First-principles data

ruthenium metal (Ru) (space group P6_3/mmc, No. 194), cleavage along a (0001) plane doped with Al at Ru sites, Al coverage of the plane 15.79 atoms nm⁻² or 1 per primitive 1×1 cell, no net cell charge, cleavage through a 2.13 Å interlayer gap by r²SCAN -> normal traction Tn at rigid opening δ = 2.2 Å 4.83 GPa